DFT results

We ran PBE0-D3(BJ) on the gas-phase reaction HfCl3(NHtBu) → HfCl3(NH2) + Me2C=CH2 (remark: not checked against measurements) and found that its reaction enthalpy at 298 K is 81.6 kJ/mol and its reaction entropy at 298 K and 1 bar is 199 J/(mol K).
We ran r²SCAN on Mo1 Si2 (I4/mmm) (C11b phase, under uniaxial compressive stress along [001]) and found that its ΔV/V0 at a compressive strain of 12% is -6.9 %, its ΔV/V0 at a compressive strain of 14% is -7.5 % and its ΔV/V0 at a compressive strain of 16% is -7.7 %.